DFT results

monoclinic HfO2 (P21/c), Os on Hf's site, net spin 1 μB at charge +3 and 2 μB at charge +2 / HISS + one-dimensional multiphonon theory with HSE06 coupling (remark: the host also self-traps holes; the repulsion is overstated; such values missed their lab check badly, and real capture can be far faster) / σp (direct multiphonon, 300 K, q = +2) 2.1e-23 cm²
wurtzite GaN, substitutional manganese on the gallium site (Mn_Ga), N↑ − N↓ equivalent to 4 μB at q = 0 and 5 μB at q = -1 / DD-r2SCAN + one-dimensional multiphonon theory with HSE06 coupling (remark: such values missed their lab check badly, and real capture can be far faster) / electron capture cross-section σn at 300 K via direct multiphonon emission, defect charge q = 0 before capture 2.8e-21 cm²
4H-SiC (P63mc), Au on Si's site, on the hexagonal site of Si, net spin 2 μB at charge +1 and 3 μB at charge 0 / HSE06 + one-dimensional multiphonon theory (remark: from an extrapolated curve; such values missed their lab check badly, and real capture can be far faster) / σp (direct multiphonon, 300 K, q = 0) 1.8e-15 cm² / σp (direct multiphonon, 150 K, q = 0) 2.3e-15 cm² / σp (direct multiphonon, 450 K, q = 0) 1.8e-15 cm² / direct multiphonon hole capture coefficient at 300 K for the defect in charge state 0 1.6e-08 cm³/s / Ea of the hole-capture cross-section σp(T) around 300 K (initial charge state q = 0) 0.00 eV
beta-Si3N4 (P63/m), Au on Si's site, net spin 2 μB at charge +1 and 1 μB at charge 0 / r2SCAN + one-dimensional multiphonon theory with HSE06 coupling (remark: the spin is unsure; such values missed their lab check badly, and real capture can be far faster) / σp (direct multiphonon, 300 K, q = 0) 2.7e-16 cm²